First-principles data

Ag5Te2Se in C2/c / r2SCAN / DOS within ~0.4 eV of EF 0.368 states/eV per atom
CrB-type NbB in Cmcm, Zn-for-Nb substitution, substitution level 1/14 / optB88-vdW / DOS within ~0.4 eV of EF 0.284 states/eV per atom
Sr2Zn3SnGe4 in P-4m2, neutral Ge-on-Zn antisite (5-fold site), 30-atom cell / HSE06 / DOS within ~0.4 eV of EF 0.212 states/eV per atom
CsYbS2 in P63/mmc, Se-for-S substitution, substitution level 1/16 / HSEsol / DOS within ~0.4 eV of EF 0.632 states/eV per atom